DFT results

| crystal | symmetry | functional | result |
|---|---|---|---|
| ordered AlAs₀.₂₅P₀.₇₅ | P-43m | RPBE | orientationally averaged effective hole mass (harmonic average) 0.317 m0; enthalpy of mixing ΔH_mix from the F-43m end members AlAs and AlP 6.294 meV atom⁻¹ |
| SnGeSi₁₀ | Cm | GFN1-xTB (tight binding) | orientationally averaged effective hole mass (harmonic average) 0.253 m0; shear modulus (VRH average) 42.37 GPa; modulus of elasticity (Hill average) 108.4 GPa; highest phonon frequency at q = 0 for the cell used in the calculation 470.1 cm^-1; Poisson's ratio (Voigt–Reuss–Hill average) 0.279; estimated Vickers hardness (empirical correlation) 6.398 GPa |